AM05 predicts that rock-salt TiC (space group Fm-3m) has a Poisson's ratio (Hill) of 0.212, a polycrystalline longitudinal sound velocity of 10.23 km s⁻¹, a polycrystalline transverse sound velocity of 6.186 km s⁻¹ and a Θ_D (elastic) of 947.7 K. As measured, TiC (Fm-3m) has a Poisson's ratio of 0.19 (bulk value), a longitudinal speed of sound of 10.12 km/s (ceramic, ultrasonic pulse-echo), a transverse speed of sound of 6.1 km/s (ceramic, 96% dense, pulse-echo ultrasonic) and a Debye temperature of 845 K (calorimetric, per gram-atom of alloy, low-temperature heat capacity).
DFT (PBEsol) predicts that Au5CuSn6 (space group #164) has a heat of formation of -0.20 eV atom⁻¹.
DFT (PBEsol) predicts that CoVO4 (space group #65) ((010) in-plane biaxial strain of -0.5%) has a calculated band-gap energy of 0.00 eV.
SevenNet-l3i5 (machine-learned potential) predicts that MnFeCo3Ni3 (space group P4mm) has a heat of formation of -0.01 eV atom⁻¹.